Formula	Symmetry	Functional	Remark	Heat of formation [eV/atom]	experiment
ordered Mo0.5W0.5N	P-6m2	DFT-PBEsol	-	-0.44	-
Ga3BP3Sb	Pmm2	PET-OMAD-S (machine-learned potential)	-	-0.15	-
InGa2AlO6	R3	DFT-PBE	doubtful: it includes the strain energy of another functional's geometry	-2.00	-
Pb5CdS4Se2	C2/m	rSCAN	doubtful: it includes the strain energy of another functional's geometry	-0.65	-
antimony telluride (Sb2Te3)	Pnma	r2SCAN+D3(BJ)	doubtful: it includes the strain energy of another functional's geometry	-0.09	Sb2Te3 (rhombohedral, R-3m): formation enthalpy = -56.5 kJ/mol (298 K)
TiTaCSi	R3m	MACE-MPA-0 (machine-learned potential)	-	-0.61	-
C11b Cr2Al	I4/mmm	SevenNet-l3i5 (machine-learned potential)	-	-0.20	formation enthalpy = -32.7 kJ/mol (C11)
NbMoB4	Pmmm	MACE-MPA-0 (machine-learned potential)	-	-0.50	-
ordered GaSe0.875S0.125	Pm	r2SCAN+D3(BJ)	-	-0.69	-
Cs2LiGaCl6	R-3m	MACE-MPA-0 (machine-learned potential)	-	-1.75	-
ordered Hf0.5Ti0.5N	P4/nmm	revPBE	doubtful: it includes the strain energy of another functional's geometry	-1.50	-
Cu4NF	P-43m	DFT-PBEsol	doubtful	0.09	-